Simulation summary

[LAK] ZnIn3AsSe4 (No. 1), P1 atomic arrangement with 44% mixed pairs (remark: doubtful: it includes the strain energy of another functional's geometry): relative energy vs. the P1 ordering with 50% heteroatomic pairs = 4.952 meV/atom
[r2SCAN] Cu2Al5 (R-3m): electronic density of states near the Fermi level (within about 0.2 eV) = 0.318 states/eV per atom
[PBEsol] Ba2MnO3 (P-3m1): max. atomic spin moment m_s = 4.325 μB
[r2SCAN] Si2GeSn (No. 25): lowest q = 0 optical phonon frequency ν_opt (minus sign if imaginary) = 85.43 cm^-1
[rev-vdW-DF2] Hf2TiSSe5 (No. 156): electronic density of states near the Fermi level (within about 0.2 eV) = 0.143 states/eV per atom
[SCAN+rVV10] Be3Mg3SeTe5 (No. 156): volume per atom = 26.5 Å³/atom
[PET-OMat-S (machine-learned potential)] Ti5In2N3 (No. 166): lowest q = 0 optical phonon frequency ν_opt (minus sign if imaginary) = 63.41 cm^-1
[DD-r²SCANH+SOC] CsHN2MoO9 (No. 14): calculated electronic band gap = 7.75 eV
[PBEsol+DMFT] MgCd2Cu2O5 (Cm) (remark: not the ground state): calculated electronic band gap = 1.86 eV
[evGW0@r²SCAN] ZrPtS3Se (No. 6): absorption edge at α = 10 μm⁻¹ = 2.228 eV, reflectance at 589 nm = 35.35 %, index of refraction at 589 nm = 3.905, k (589 nm) = 0.319, index of refraction at 193 nm = 2.364, k (193 nm) = 2.030
[HSE06] Y4SnPTe2 (No. 74), C2/m atomic arrangement with 46% mixed pairs: calculated electronic band gap = 0.00 eV
[OFR2] PtS (No. 84): calculated lowest direct bandgap = 0.339 eV [measured: PtS (P42/mmc): band gap 0.64 eV (thermal gap)]